Simulation summary

TaNbC2 (P-3m1), (10-10) surface, 8.1 Å film by PBEsol => surface energy per unit area 2.26 J m⁻²
TiCrO₄ (Cmmm), (010) surface plane, film thickness 9.7 Å by PBE => surface energy per unit area 0.50 J m⁻²
InGaAl2N4 (Cm), (010) surface, 6.4 Å film by SevenNet-0 (machine-learned potential) => surface energy per unit area 1.52 J m⁻²
SnO₂ (P3₁21), (0001) surface plane, film thickness 6.3 Å by PBE => surface energy per unit area 0.97 J m⁻²
MnP-type RuAs, (001) surface plane, film thickness 6.3 Å by SevenNet-l3i5 (machine-learned potential) => surface energy per unit area 1.08 J m⁻²
LaCuOS (P-6m2), (11-20) surface plane, film thickness 4.0 Å by PET-MAD-S 1.6 (machine-learned potential) => surface energy per unit area 0.42 J m⁻²
FeB-type LaSi, (010) surface plane, film thickness 10.0 Å by r2SCAN (remark: doubtful: it includes the strain energy of another functional's geometry) => surface energy per unit area 0.87 J m⁻²
MnP-type ZrTe (Pnma), (001) surface plane, film thickness 10.6 Å by PET-OMat-S (machine-learned potential) => surface energy per unit area 0.88 J m⁻²
LaCuSb₂ (P4/nmm), (100) surface plane, film thickness 4.4 Å by PET-OMAD-S (machine-learned potential) => surface energy per unit area 0.74 J m⁻²
Zr2TaC2N (I4/mmm), (001) surface, 6.8 Å film by PBEsol => surface energy per unit area 1.80 J m⁻²
MgSiO₃ (C2/m), (100) surface plane, film thickness 6.2 Å by PBEsol => surface energy per unit area 0.23 J m⁻²
gamma′-Ni₃Ga, (111) surface plane, film thickness 6.1 Å by PBE (remark: doubtful: it includes the strain energy of another functional's geometry) => surface energy per unit area 1.56 J m⁻²
Mg5ZnO6 (C2/m), (100) surface, 19.0 Å film by rigid-ion Morse (force field) => surface energy per unit area 1.10 J m⁻²
ZrTi₂N₃ (Immm), (010) surface plane, film thickness 8.8 Å by PBEsol (remark: doubtful: it includes the strain energy of another functional's geometry) => surface energy per unit area 1.66 J m⁻²
Co3Pd (Pmmm), (110) surface, 4.1 Å film by MACE-MPA-0 (machine-learned potential) => surface energy per unit area 1.75 J m⁻²
CoPd (P-6m2), (11-20) surface plane, film thickness 6.6 Å by PBE (remark: doubtful: it includes the strain energy of another functional's geometry) => surface energy per unit area 1.96 J m⁻²
Y₂PtZn (P4/mmm), (110) surface plane, film thickness 5.0 Å by PBEsol (remark: doubtful: it includes the strain energy of another functional's geometry) => surface energy per unit area 1.17 J m⁻²
LiMg₇ (P-6m2), (11-20) surface plane, film thickness 6.3 Å by MACE-MPA-0 (machine-learned potential) => surface energy per unit area 0.68 J m⁻²
HfNi2Si2 (I4/mmm), (100) surface, 5.6 Å film by PET-OMAD-S (machine-learned potential) => surface energy per unit area 2.28 J m⁻²
ZrTiSi₄ (Amm2), (010) surface plane, film thickness 5.4 Å by optB88-vdW (remark: doubtful: it includes the strain energy of another functional's geometry) => surface energy per unit area 2.09 J m⁻²
hcp Ru (P63/mmc), (0001) surface, 10.6 Å film by r2SCAN (remark: doubtful: it includes the strain energy of another functional's geometry) => surface energy per unit area 2.79 J m⁻²
GaAl₂SbAs₂ (I-4m2), (100) surface plane, film thickness 8.4 Å by RPBE (remark: doubtful: it includes the strain energy of another functional's geometry) => surface energy per unit area 0.51 J m⁻²
CuZn (R-3m), (10-10) surface, 5.3 Å film by PBEsol => surface energy per unit area 1.39 J m⁻²
TiSiO₄ (Cmmm), (100) surface plane, film thickness 15.7 Å by PBEsol (remark: doubtful: it includes the strain energy of another functional's geometry) => surface energy per unit area 0.85 J m⁻²
Z-phase NbCrN, (100) surface plane, film thickness 6.0 Å by LDA (remark: doubtful: it includes the strain energy of another functional's geometry) => surface energy per unit area 3.44 J m⁻²
TiNiGe₂ (Pmn2₁), (100) surface plane, film thickness 3.9 Å by PBEsol => surface energy per unit area 1.26 J m⁻²
Zn₅S₃Se₂ (R3m), (11-20) surface plane, film thickness 7.7 Å by PBEsol => surface energy per unit area 0.43 J m⁻²
marcasite FeTe2 (Pnnm), (010) surface, 12.5 Å film by PBE (remark: doubtful) => surface energy per unit area 0.83 J m⁻²
Al₅InAs₆ (Cm), (010) surface plane, film thickness 6.1 Å by PBEsol => surface energy per unit area 0.84 J m⁻²
ZnHfO3 (R3c), (11-20) surface, 7.9 Å film by PET-OMat-S (machine-learned potential) => surface energy per unit area 1.20 J m⁻²
LuS (P6₃/mmc), (10-10) surface plane, film thickness 9.4 Å by r2SCAN => surface energy per unit area 0.94 J m⁻²
B2 NiAl (Pm-3m), (110) surface plane, film thickness 16.2 Å by PBEsol => surface energy per unit area 1.85 J m⁻²